rhombohedral Mg3GeTe (space group R3m) / r2SCAN+rVV10 / density 3.42 g/cm³ / cohesive energy 2.95 eV/atom
Mg2NiIrO6 (space group P21/c) / r²SCAN / bulk modulus 157 GPa
MgZnSiO4 (space group R3) / r²SCAN / formation energy -2.65 eV/atom
tetragonal PaB4 (space group P4/mbm) / r²SCAN / volume 10.1 Å³/atom